Compound  Case  Method  Remark  Result
Bi at the Cu/rock-salt TaN coincidence interface (Cu(111) ∥ TaN(111), Ta-terminated)  one impurity atom per 0.72 nm², near-coincidence match of 13:9 surface cells, in-plane rotation 13.9°, misfit accommodated by straining TaN -2.3% and -2.3%  r²SCAN  not checked against measurements; an idealized interface, with no sites tried inside the TaN; the partner has distorted; the conductor would break within itself first  surface segregation energy, substitutional solute in bulk Cu to the TaN fracture surface, negative if bound -4.07 eV
Bi at the coincidence interface of Cu(111) with Si-terminated 3C-SiC(111)  one solute atom per 0.72 nm², matched at 13:9 surface cells, rotated by 13.9°, SiC strained by -1.4% and -1.4%  r²SCAN  not checked against measurements; an idealized interface, with no sites tried inside the SiC; the conductor would break within itself first; includes a transfer of charge that parted faces wouldn't have  surface segregation energy, substitutional solute in bulk Cu to the SiC fracture surface, negative if bound -4.12 eV